Simulation summary

We ran r2SCAN on the (11-20) surface of AuIn2SnBi (space group P3m1) (9.0 Å film) and found that its mean nearest-neighbor separation is 2.821 angstrom, its film thickness measured between the outermost atomic centers is 8.186 angstrom and its shortest nearest-neighbor distance is 2.687 angstrom.
We ran HSE06 on the (001) surface of Br4HgTl2 (space group C2/m) (14.8-Å-thick slab) and found that its mean nearest-neighbor separation is 2.848 angstrom, its film thickness measured between the outermost atomic centers is 12.21 angstrom and its shortest nearest-neighbor distance is 2.484 angstrom.
When the (110) surface of Cu2FeSc8 (space group C2/m) (4.5-Å-thick slab) is calculated with r2SCAN, the mean nearest-neighbor separation is 2.479 angstrom, the film thickness measured between the outermost atomic centers is 3.763 angstrom and the shortest nearest-neighbor distance is 2.370 angstrom.
When a (0001) film of GeIrZn2 (~8 Å thick, indexed on the ordered crystal's axes, outermost Zn replaced by Cd) is calculated with PBEsol, the mean nearest-neighbor separation is 2.553 angstrom, the thickness t measured between outermost atomic centres is 7.115 angstrom and the distance from a substituent to the closest unsubstituted atom of the slab is 2.827 angstrom.
When the (100) surface of Ag8Ge (space group I4/mmm) (4.3 Å film) is calculated with r2SCAN, the mean nearest-neighbor separation is 2.799 angstrom, the film thickness measured between the outermost atomic centers is 2.781 angstrom and the shortest nearest-neighbor distance is 2.758 angstrom.
When the (11-20) surface of AuNiSbSn (space group P3m1) (6.2-Å-thick slab) is calculated with r2SCAN, the mean nearest-neighbor separation is 2.565 angstrom, the film thickness measured between the outermost atomic centers is 4.394 angstrom and the shortest nearest-neighbor distance is 2.496 angstrom.
We ran HSE06+D3 on a sheet of Cl6Cu2Sn (space group R3) (4-layer-thick film) and found that its mean nearest-neighbor separation is 2.276 angstrom, its thickness t measured between outermost atomic centres is 21.38 angstrom and its average interlayer spacing is 6.152 angstrom.
We ran r2SCAN on the (110) surface of MgSc2Zn (space group Fm-3m) (9.7-Å-thick slab) and found that its mean nearest-neighbor separation is 2.895 angstrom, its film thickness measured between the outermost atomic centers is 8.627 angstrom and its shortest nearest-neighbor distance is 2.760 angstrom.
When the (101) surface of B2C2Sr (space group I4/mcm) (8.9-Å-thick slab) is calculated with HSE06, the mean nearest-neighbor separation is 1.732 angstrom, the film thickness measured between the outermost atomic centers is 7.255 angstrom and the shortest nearest-neighbor distance is 1.388 angstrom.
When the (11-20) surface of AlBa2PPt6 (space group R-3m) (6.5-Å-thick slab) is calculated with r2SCAN, the mean nearest-neighbor separation is 2.550 angstrom, the film thickness measured between the outermost atomic centers is 5.676 angstrom and the shortest nearest-neighbor distance is 2.319 angstrom.
We ran PBEsol on the (110) surface of Mn2RuSn (space group F-43m) (8.6-Å-thick slab) (remark: doubtful) and found that its mean nearest-neighbor separation is 2.578 angstrom, its film thickness measured between the outermost atomic centers is 8.070 angstrom and its shortest nearest-neighbor distance is 2.459 angstrom.
We ran PBEsol on the (100) surface of LiRbSe (space group P4/nmm) (20.5-Å-thick slab) and found that its mean nearest-neighbor separation is 2.846 angstrom, its film thickness measured between the outermost atomic centers is 18.57 angstrom and its shortest nearest-neighbor distance is 2.496 angstrom.
When the (100) surface of Au4GaSb2Sn (space group I4/mmm) (5.6-Å-thick slab) is calculated with r2SCAN, the mean nearest-neighbor separation is 2.708 angstrom, the film thickness measured between the outermost atomic centers is 2.997 angstrom and the shortest nearest-neighbor distance is 2.634 angstrom.
We ran HSE06 on the (010) surface of O7Ti2V2 (space group P-1) (10.0-Å-thick slab) and found that its mean nearest-neighbor separation is 1.848 angstrom, its film thickness measured between the outermost atomic centers is 9.347 angstrom and its shortest nearest-neighbor distance is 1.749 angstrom.
We ran r2SCAN on the (110) surface of CrIr5 (space group P4/mmm) (5.7-Å-thick slab) and found that its mean nearest-neighbor separation is 2.630 angstrom, its film thickness measured between the outermost atomic centers is 4.087 angstrom and its shortest nearest-neighbor distance is 2.598 angstrom.
We ran r2SCAN on the (100) surface of AuCuSi2Sr (space group I-4m2) (4.2-Å-thick slab) and found that its mean nearest-neighbor separation is 2.513 angstrom, its film thickness measured between the outermost atomic centers is 2.460 angstrom and its shortest nearest-neighbor distance is 2.360 angstrom.
We ran r2SCAN on the (100) surface of GaPd2Y (space group Pnma) (7.3-Å-thick slab) and found that its mean nearest-neighbor separation is 2.612 angstrom, its film thickness measured between the outermost atomic centers is 6.072 angstrom and its shortest nearest-neighbor distance is 2.484 angstrom.
We ran r2SCAN on the (110) surface of Ti2NbRh3 (space group P4/mmm) (8.2 Å film) and found that its mean nearest-neighbor separation is 2.572 angstrom, its film thickness measured between the outermost atomic centers is 6.732 angstrom and its shortest nearest-neighbor distance is 2.444 angstrom.
When the (010) surface of Co4Ga3Hf2 (space group C2/m) (8.6-Å-thick slab) is calculated with PBEsol, the mean nearest-neighbor separation is 2.438 angstrom, the film thickness measured between the outermost atomic centers is 6.981 angstrom and the shortest nearest-neighbor distance is 2.398 angstrom.
We ran HSE06 on the (11-20) surface of Al3InN4 (space group R3m) (6.4-Å-thick slab) and found that its mean nearest-neighbor separation is 1.851 angstrom, its film thickness measured between the outermost atomic centers is 5.391 angstrom and its shortest nearest-neighbor distance is 1.775 angstrom.
We ran HSE06 on the (11-20) surface of KPZn (space group P63/mmc) (8.1-Å-thick slab) and found that its mean nearest-neighbor separation is 2.565 angstrom, its film thickness measured between the outermost atomic centers is 6.926 angstrom and its shortest nearest-neighbor distance is 2.198 angstrom.
We ran r2SCAN+D3(BJ) on a sheet of HfSe8TaTi2 (space group C2/m) (2-layer-thick film) and found that its mean nearest-neighbor separation is 2.575 angstrom, its thickness t measured between outermost atomic centres is 9.315 angstrom and its average interlayer spacing is 6.160 angstrom.
When a (100) film of HfAgZn (about 8 Å thick (on the ordered crystal's own axes), with Pd for the outermost Ag) is calculated with PBEsol, the mean nearest-neighbor separation is 2.640 angstrom, the thickness t measured between outermost atomic centres is 6.576 angstrom and the distance from a substituent to the closest unsubstituted atom of the slab is 2.504 angstrom.
When the (010) surface of Pb2SnS3 (space group Pmmn) (18.6 Å film) is calculated with HSE06, the mean nearest-neighbor separation is 2.685 angstrom, the film thickness measured between the outermost atomic centers is 16.71 angstrom and the shortest nearest-neighbor distance is 2.470 angstrom.